Relaxed structures from a DFT study of Ti substituting for Ni at the coincidence interface of NiAl(110) with Ru(0001)

They can include metastable forms and reference structures, such as a clean host or a free molecule. Learned potentials proposed many of the starting structures, and made any amorphous part.

A slab (Al56Ni55Ru60Ti, net moment 1.7 μB), relaxed in r2SCAN with the first 31 atoms held:
172
Lattice="0 8.0993 0 -11.4542 -4.0497 0 0 0 33.82" pbc="T T F"
Ru -9.828 -2.691 12.832
Ru -7.493 -1.33 12.831
Ru -9.79 0.003 12.825
Ru -7.493 1.337 12.831
Ru -2.93 1.274 12.824
Ru -9.828 2.698 12.832
Ru -0.677 2.729 12.812
Ru -5.188 2.769 12.822
Ru -7.566 4.053 12.847
Ru -5.188 5.337 12.822
Ru -0.677 5.376 12.812
Ru -2.93 6.832 12.824
Ru -5.289 0.003 12.898
Ru -0.582 0.003 12.871
Ru -2.924 4.053 12.949
Al -11.429 -2.158 15.034
Al -8.602 -2.04 15.035
Al -5.777 -1.868 15.041
Al -5.777 1.874 15.041
Al -8.602 2.047 15.035
Al -11.429 2.165 15.034
Al -2.874 2.255 15.046
Al -2.874 5.851 15.046
Ni -7.287 0.003 15.085
Ni -4.118 0.003 15.106
Ni -1.669 0.003 15.1
Ni -9.928 4.053 15.083
Ni -4.55 4.053 15.07
Ni -1.196 4.053 15.053
Ni -7.091 4.053 15.24
Ni -10.062 0.003 15.262
Ru -8.252 -2.699 6.513
Ru -5.961 -1.35 6.514
Ru -10.545 -1.343 6.512
Ru -8.248 0.006 6.511
Ru -3.679 0.006 6.516
Ru -10.544 1.35 6.513
Ru -5.961 1.357 6.515
Ru -1.383 1.356 6.515
Ru -8.253 2.706 6.512
Ru -3.672 2.697 6.515
Ru -10.538 4.055 6.505
Ru -5.963 4.056 6.519
Ru -1.384 4.055 6.509
Ru -3.673 5.409 6.515
Ru -1.383 6.751 6.515
Ru -9.795 -2.693 8.586
Ru -7.506 -1.347 8.592
Ru -9.793 0.003 8.575
Ru -5.219 0.003 8.579
Ru -0.631 0.003 8.587
Ru -7.506 1.354 8.593
Ru -2.922 1.354 8.586
Ru -9.795 2.699 8.586
Ru -5.214 2.706 8.592
Ru -0.631 2.7 8.581
Ru -7.505 4.053 8.574
Ru -2.928 4.053 8.588
Ru -5.214 5.4 8.594
Ru -0.631 5.406 8.581
Ru -2.923 6.752 8.584
Ru -8.268 -2.701 10.733
Ru -10.56 -1.337 10.742
Ru -5.967 -1.349 10.73
Ru -8.264 0.003 10.733
Ru -3.708 0.003 10.7
Ru -10.561 1.343 10.741
Ru -1.39 1.345 10.745
Ru -5.967 1.355 10.729
Ru -8.268 2.707 10.734
Ru -3.672 2.702 10.743
Ru -10.546 4.053 10.699
Ru -5.995 4.053 10.741
Ru -1.402 4.053 10.681
Ru -3.672 5.404 10.742
Ru -1.39 6.76 10.746
Ni -10.04 -2.045 17.094
Ni -7.16 -2.002 17.095
Al -8.6 0.003 17.134
Al -5.718 0.003 17.072
Al -0.037 0.003 17.058
Ni -7.16 2.008 17.095
Ni -4.302 2.037 17.066
Ni -1.449 2.038 17.065
Ni -10.04 2.052 17.093
Al -8.59 4.053 17.119
Al -2.875 4.053 17.076
Ni -4.301 6.069 17.066
Ni -1.45 6.068 17.065
Al -2.88 0.004 17.159
Al -5.723 4.053 17.171
Al -0.025 4.053 17.158
Al -8.598 -2.022 19.13
Al -5.734 -2.019 19.13
Ni -10.031 0.004 19.138
Ni -7.157 0.003 19.115
Ni -4.318 0.004 19.131
Ni -1.437 0.004 19.126
Al -8.598 2.029 19.13
Al -5.734 2.026 19.13
Al -2.878 2.03 19.122
Al -0.014 2.024 19.123
Ni -10.038 4.053 19.106
Ni -7.169 4.053 19.147
Ni -4.296 4.053 19.141
Ni -1.458 4.054 19.136
Al -2.878 6.077 19.122
Al -0.014 6.082 19.123
Al -11.452 -4.046 21.147
Al -2.876 0.003 21.145
Ni -1.443 2.026 21.147
Al -0.012 4.053 21.15
Ni -1.442 6.08 21.146
Ni -10.023 -2.016 21.155
Ni -7.17 -2.026 21.164
Al -8.589 0.004 21.157
Al -5.748 0.003 21.16
Ni -10.023 2.023 21.155
Ni -7.17 2.033 21.165
Ni -4.316 2.025 21.16
Al -8.606 4.053 21.16
Al -5.737 4.053 21.167
Al -2.883 4.053 21.159
Ni -4.316 6.08 21.161
Al -8.594 -2.022 23.195
Al -5.747 -2.022 23.197
Ni -10.024 0.003 23.174
Ni -7.17 0.003 23.221
Ni -4.315 0.003 23.171
Ni -1.428 0.003 23.166
Al -8.594 2.029 23.195
Al -5.747 2.029 23.198
Al -2.874 2.029 23.159
Al -0.009 2.027 23.157
Ni -10.022 4.053 23.208
Ni -7.172 4.053 23.198
Ni -4.316 4.053 23.213
Ni -1.454 4.053 23.173
Al -2.874 6.077 23.16
Al -0.009 6.079 23.157
Ni -10.062 -2.021 25.172
Al -8.62 0.004 25.221
Al -5.719 0.003 25.222
Al -2.848 0.003 25.151
Al -0.003 0.003 25.215
Ni -10.062 2.028 25.174
Ni -4.277 2.028 25.172
Ni -1.442 2.028 25.17
Al -8.591 4.053 25.245
Al -5.749 4.053 25.245
Al -2.881 4.053 25.219
Al -0.036 4.053 25.154
Ni -4.277 6.078 25.174
Ni -1.442 6.078 25.168
Ni -7.17 -2.027 25.257
Ni -7.17 2.033 25.257
Ni -10.187 0.004 27.086
Ni -7.172 0.004 27.142
Ni -4.15 0.003 27.083
Ni -1.451 0.003 27.108
Ni -1.433 4.053 27.111
Ni -9.997 4.053 27.167
Ni -4.344 4.053 27.171
Al -8.722 -1.894 27.303
Al -5.618 -1.893 27.307
Al -8.722 1.901 27.307
Al -5.617 1.9 27.303
Al -0.042 2.002 27.313
Al -2.843 2.055 27.313
Al -2.842 6.051 27.314
Al -0.042 6.105 27.313
Ti -7.169 4.053 27.634
